Task: estimate the SevenNet-0 (machine-learned potential) result for monoclinic AgF3LiN3Nb2 in No. 5.
Answer: ω_max(Γ) of the simulation cell 963.6 cm-1

Q: What does r²SCAN give for Mg6Sb3As in Cm?
A: The ω_max(Γ) of the simulation cell is 312.1 cm-1.